Task: estimate the DFT-PBEsol result for Al substituting for Si (next to 2 Si, 3 Ti and 4 Zr) in ZrTiSi2 (Pmn21) (1 in 16).
Answer: DOS near EF (about ±0.4 eV) 0.388 states/eV per atom

Task: estimate the TPSS result for the (111) surface of Sr2FeH6 (Fm-3m) (17.2 Å film) (remark: doubtful: it includes the strain energy of another functional's geometry).
Answer: E_surf 0.49 J/m2

Q: What does PET-OMAD-S (machine-learned potential) give for a bismuth substitutional on tin in SnCSi₆ (R3m, rhombohedral) (1 in 4)?
A: The ΔE_sub is 1.00 eV.

Q: What does SevenNet-0 (machine-learned potential) give for Co3ZnSi5 (P3m1)?
A: The G_Hill is 10.10 GPa, the modulus of elasticity (Hill average) is 29.63 GPa, the C11 is 176.1 GPa, the C12 is 155.1 GPa, the C13 is 129.3 GPa and the C33 is 174.3 GPa.